DFT results

Crystal; Space group; System; Theory; Remark; Result
CuCoRu2; P-6m2, No. 187; neutral cobalt-on-copper antisite defect (Co_Cu), 36-atom supercell, elemental reference states; SOGGA; doubtful: it includes the strain energy of another functional's geometry; defect formation energy 0.02 eV
AlGa2PSb2; P1, No. 1; neutral aluminum-on-gallium antisite defect (Al_Ga) (site 2 of 4), 36-atom simulation cell; PBEsol; -; "mean outward shift of the defect site's first shell of neighbours 0.004 Å; largest shift of a host atom 0.014 Å"
BiLaO4; P2_1/c, No. 14; -; HSE06; -; computed gap between filled and empty levels 2.400 eV
Ta4AlGe; I422; neutral Ta vacancy, 24-atom cell, from the pure elements; vdW-DF2; doubtful: it includes the strain energy of another functional's geometry; defect formation energy 1.55 eV